crystal	symmetry	theory	result
rhombohedral Al2TeSe	R3m, no. 160	MACE-MPA-0+D3(BJ) (machine-learned potential)	C44 11.94 GPa; Poisson's ratio (Voigt–Reuss–Hill average) 0.268
tetragonal YOs2P2	I4/mmm, no. 139	PET-OMat-S (machine-learned potential)	C44 83.71 GPa; Poisson's ratio (Voigt–Reuss–Hill average) 0.250; longitudinal wave velocity of the polycrystalline aggregate 5.247 km/s; transverse elastic wave velocity in the polycrystal 3.028 km/s; Debye temperature derived from elastic moduli 397.3 K
Ti6AgGe	P-6m2	DFT (PBEsol)	C44 47.54 GPa; Poisson's ratio (Voigt–Reuss–Hill average) 0.338; longitudinal wave velocity of the polycrystalline aggregate 5.691 km/s; transverse elastic wave velocity in the polycrystal 2.818 km/s; Debye temperature derived from elastic moduli 373.9 K
tetragonal RbKCa2As2	P4mm, no. 99	PET-OMat-S (machine-learned potential)	C44 5.53 GPa; Poisson's ratio (Voigt–Reuss–Hill average) 0.294; longitudinal wave velocity of the polycrystalline aggregate 3.475 km/s; transverse elastic wave velocity in the polycrystal 1.878 km/s; Debye temperature derived from elastic moduli 190.8 K
Cu6InSb	P-6m2	PET-OMat-S (machine-learned potential)	C44 58.78 GPa; Poisson's ratio (Voigt–Reuss–Hill average) 0.292; longitudinal wave velocity of the polycrystalline aggregate 4.257 km/s; transverse elastic wave velocity in the polycrystal 2.305 km/s; Debye temperature derived from elastic moduli 313.4 K
tetragonal Ga3BN2P2	P-4m2, no. 115	rev-vdW-DF2	C44 100.7 GPa; Poisson's ratio (Voigt–Reuss–Hill average) 0.240; hardness (Vickers, empirical estimate) 12.84 GPa; longitudinal wave velocity of the polycrystalline aggregate 7.298 km/s; transverse elastic wave velocity in the polycrystal 4.269 km/s; Debye temperature derived from elastic moduli 587.8 K
rhombohedral BeHgCd2S4	R3m, no. 160	SevenNet-l3i5 (machine-learned potential)	C44 13.16 GPa; Poisson's ratio (Voigt–Reuss–Hill average) 0.438; longitudinal wave velocity of the polycrystalline aggregate 3.630 km/s; transverse elastic wave velocity in the polycrystal 1.204 km/s; Debye temperature derived from elastic moduli 142.7 K
trigonal InGeO3	P-31m, no. 162	PBE0-1/3	C44 36.98 GPa; Poisson's ratio (Voigt–Reuss–Hill average) 0.317; longitudinal wave velocity of the polycrystalline aggregate 5.984 km/s; transverse elastic wave velocity in the polycrystal 3.099 km/s; Debye temperature derived from elastic moduli 424.4 K